{"formula": "CaBi2Te4", "sg": "No. 166", "case": "at T = 300 K", "xc": "r2SCAN+rVV10", "lattice thermal conductivity [W/(m K)]": 2.1, "isotopically pure lattice thermal conductivity [W/(m K)]": 2.1, "lattice thermal conductivity in 100 nm grains [W/(m K)]": 1.5, "lattice thermal diffusivity [mm²/s]": 1.8, "isochoric heat capacity [MJ/(m³ K)]": 1.18, "heat capacity weighted anharmonic linewidth percent of frequency": 1.7}
{"formula": "Fe7Ir", "sg": "No. 229", "xc": "r2SCAN meta-GGA", "vibrational free energy (50 K) [meV/atom]": 39, "vibrational free energy (100 K) [meV/atom]": 37, "vibrational free energy (200 K) [meV/atom]": 24, "vibrational free energy (298 K) [meV/atom]": 0.0, "vibrational free energy (600 K) [meV/atom]": -113, "vibrational free energy (1000 K) [meV/atom]": -323}
{"formula": "Ba2VOF6", "sg": "No. 9", "xc": "HSE06 hybrid DFT", "electronic permittivity": 2.60, "refractive index": 1.61, "birefringence": 0.117, "reflectance below the gap": 0.055, "electronic polarisability [Å³ per formula unit]": 12.7}
{"formula": "MnOSe", "sg": "No. 62", "xc": "r2SCAN+rVV10", "mean phonon frequency (Mn) [cm-1]": 260, "mean phonon frequency (O) [cm-1]": 419, "mean phonon frequency (Se) [cm-1]": 161}